gallium mononitride (GaN), Al_Ga-Be_Ga complex, charge 0, Cs symmetry, local vibrational mode: the highest of 8 by r2SCAN meta-GGA (remark: may lie within the host's longitudinal optical band) → fraction of the mode's kinetic energy localized on the defect's Be atom 0.43, fraction of the mode's kinetic energy on an N atom 1.72 Å from the defect's Be (larger fraction of 2 such atoms) 0.12, KE(N)/KE(mode) for N at 1.72 Å from defect Be (lower ratio of 2 such atoms) 0.11, normalized kinetic energy distribution (KED) weight in the mode for a neighboring N atom 1.73 Å away from the defect's Be 0.05, normalized kinetic energy distribution (KED) weight in the mode for a neighboring N atom 1.88 Å away from the defect's Al 0.02, angle between the c axis and the displacement of the defect Be atom 90 °
trigonal Ni₂Al₃ [P3̄m1], D5₁₃, tension along [0001] with the transverse and shear stresses relaxed to zero by r2SCAN meta-GGA → E_strain at tensile strain ε = 15% 174.0 meV per atom, E_strain at tensile strain ε = 17.5% 220.1 meV per atom, E_strain at tensile strain ε = 20% 267.4 meV per atom, E_strain at tensile strain ε = 22.5% 315.0 meV per atom, E_strain at tensile strain ε = 25% 361.6 meV per atom
decomposition of adsorbed SiOC(CH₃)(CHC(CH₃)(O)) to adsorbed acetylacetonate and adsorbed atomic silicon on the (100) surface of rhodium, acac: acetylacetonate by rev-vdW-DF2 (remark: not checked against measurements) → ΔE_rxn (species adsorbed separately) -0.18 eV
reaction Ru(acac)2(CO)2* → Ru(CH3C(O)CC(CH3)O)(acac)(CO)2* + H* on Al-terminated RuAl(100) precovered with 1.9 CH3CH(CH2)CH3 per nm², 1.61 nm² cell, acac: acetylacetonate by RPBE//rev-vdW-DF2 → intrinsic activation energy of the surface step, from the adsorbed reactant 0.95 eV, difference in gas-referenced transition-state energy between the covered and clean surfaces (covered − clean) 0.54 eV
fluorine substituting for oxygen in amorphous indium gallium zinc oxide (In:Ga:Zn = 1:3:6), site mean, EF set to the CBM, μ values = ½E(F₂) and ½E(O₂) by DD-PBE0 (remark: a learned potential made the glass; not checked against measurements) → formation energy at charge +1 -0.10 eV
reaction Ni(CO)* → Ni* + CO* on Si-terminated NiSi2(111) precovered with 15.6 Ni per nm², surface cell area 1.15 nm² by rev-vdW-DF2 (remark: this method puts whole depositions too far uphill) → ΔE_rxn (species adsorbed separately) 0.29 eV
surface-hydroxylated bixbyite-structured In₂O₃(111) bearing 3.4 bridge-bonded OH per nm², C atom (in C6H18HfN3; bonded to 3 H and N; one of 6 alike) of the adsorbed product of the step O-H* + Hf(NMe2)4 → O-Hf(NMe2)3* + HNMe2, coverage = 0.56/nm2 by PBEsol ΔSCF on r2SCAN+rVV10 geometries (remark: not checked against measurements; the product may have lower forms) → C 1s core-level shift (CLS) vs. C bonded to 3 H and N in gas-phase TDMAH, averaged over 8 such atoms -1.32 eV
tetragonal hafnium(IV) silicate (HfSiO₄) [I4₁/amd], interstitial Pt diffusion, path: the lowest for long-range travel along one line, charge +2 by DFT (PBEsol) (remark: not checked against measurements) → diffusion energy barrier 1.07 eV, pressure derivative of the migration barrier, dE_m/dP 0.2 Å3, ∂Em/∂ε_biax in the (001) plane, tensile strain positive -37 meV/%, dE_m/dε (uniaxial stress ∥ [100], tensile ε > 0) -18 meV/%